{"formula": "orthorhombic Al2As5Ga2In", "sg": "No. 44", "xc": "SevenNet-l3i5 (machine-learned potential)", "VRH shear modulus G [GPa]": 29.20, "Young's modulus (Voigt–Reuss–Hill average) [GPa]": 75.22}
{"formula": "orthorhombic SiSn", "sg": "No. 44", "xc": "DFT-PBEsol", "VRH shear modulus G [GPa]": 34.71, "Young's modulus (Voigt–Reuss–Hill average) [GPa]": 87.32, "Poisson's ratio (Voigt–Reuss–Hill average)": 0.258, "hardness (Vickers, empirical estimate) [GPa]": 5.241, "polycrystalline longitudinal sound velocity [km s⁻¹]": 4.836, "S-wave velocity of the polycrystalline material [km s⁻¹]": 2.762}
{"formula": "tetragonal Ag2Co3Fe3Ga2", "sg": "No. 99", "xc": "MACE-MPA-0 (machine-learned potential)", "VRH shear modulus G [GPa]": 45.20, "Young's modulus (Voigt–Reuss–Hill average) [GPa]": 120.6, "elastic modulus C11 [GPa]": 185.6, "elastic modulus C12 [GPa]": 86.35, "elastic modulus C13 [GPa]": 102.6, "elastic modulus C33 [GPa]": 141.9}
{"formula": "tetragonal Si3Sn", "sg": "No. 115", "xc": "DFT (r2SCAN)", "VRH shear modulus G [GPa]": 51.87, "Young's modulus (Voigt–Reuss–Hill average) [GPa]": 127.6, "elastic modulus C11 [GPa]": 154.9, "elastic modulus C12 [GPa]": 28.34, "elastic modulus C13 [GPa]": 52.21}
{"formula": "MgZnIn4O8", "sg": "F-43m", "xc": "SevenNet-0+D3(BJ) (machine-learned potential)", "VRH shear modulus G [GPa]": 48.42, "Young's modulus (Voigt–Reuss–Hill average) [GPa]": 130.1, "elastic modulus C11 [GPa]": 187.9, "elastic modulus C12 [GPa]": 113.7, "elastic modulus C44 [GPa]": 57.85, "Poisson's ratio (Voigt–Reuss–Hill average)": 0.343}
{"formula": "alpha-zirconium", "sg": "No. 194", "xc": "EAM (force field)", "VRH shear modulus G [GPa]": 30.83, "Young's modulus (Voigt–Reuss–Hill average) [GPa]": 83.64, "elastic modulus C11 [GPa]": 131.2, "elastic modulus C12 [GPa]": 83.39, "elastic modulus C13 [GPa]": 67.00, "elastic modulus C33 [GPa]": 180.2, "experiment": "shear modulus 35 GPa (hcp), Young's modulus 94 GPa (commercially pure), C11 144 GPa, C12 73.04 GPa (hcp, single crystal, 298 K), C13 65.88 GPa (hcp, single crystal, 298 K), C33 164.8 GPa (hcp, single crystal, 298 K)"}
{"formula": "wurtzite cadmium oxide", "xc": "PET-OMAD-S (machine-learned potential)", "VRH shear modulus G [GPa]": 13.03, "Young's modulus (Voigt–Reuss–Hill average) [GPa]": 37.48, "elastic modulus C11 [GPa]": 129.9, "elastic modulus C12 [GPa]": 102.9, "elastic modulus C13 [GPa]": 93.01, "elastic modulus C33 [GPa]": 101.8}
{"formula": "Cs2InSbBr6", "sg": "Fm-3m", "xc": "DFT (r2SCAN)", "VRH shear modulus G [GPa]": 8.00, "Young's modulus (Voigt–Reuss–Hill average) [GPa]": 20.74, "elastic modulus C11 [GPa]": 41.58, "elastic modulus C12 [GPa]": 4.68, "elastic modulus C44 [GPa]": 4.21}